## Lu4C3 (I-43d), in the Sc4C3 lattice
PBEsol results
lowest optical phonon frequency at Γ (imaginary shown as negative): 89.95 cm⁻¹

## CsAuPbTe2 (Cmme)
HSE06 results
remark: without LO-TO splitting
highest phonon wavenumber at q = 0 (without LO–TO splitting): 190 cm⁻¹

## A15 V3Sb (Pm-3n)
LDA results
remark: doubtful: the average over energy may be far from the value at the Fermi level itself, and can even change the other way
electronic density of states near the Fermi level (within about 0.2 eV): 0.673 states/eV per atom

## BaTiO3 (P21/m)
LC-ωPBE results
theoretical smallest direct gap: 11.24 eV
experiment: BaTiO3 (tetragonal, P4mm): smallest direct gap = 3.05 eV (single crystal, 298 K, from k^2 extrapolation, optical absorption edge)

## ordered ZrSn0.5Ge0.5O4 (Cmmm)
DSH results
theoretical smallest direct gap: 4.480 eV

## ScCd3AlO6 (R3m), at 8 GPa
HSE06 results
relative volume variation: -5.087 %

## TaVAl (Imma)
optPBE-vdW results
E_f: -0.20 eV per atom

## ordered Mg0.5Cd0.5O (Pmmn)
PBEsol results
speed of sound (shear waves, polycrystal): 3.400 km/s
Debye temperature from elastic wave velocities: 503.7 K

## Co4AlInGaGe (Pmm2)
optB86b-vdW results
remark: doubtful: it includes the strain energy of another functional's geometry
E_f: -0.18 eV per atom

## WRuCoNi (Pmmm), (001) in-plane biaxial strain of +1%
HSE06 results
theoretical band-gap energy: 0.00 eV

## RbFeF6 (R-3m)
evGW0@r2SCAN results
theoretical band-gap energy: 6.91 eV

## Ta5NbN6 (I4/mmm)
r2SCAN results
volume: 12.6 Å³ per atom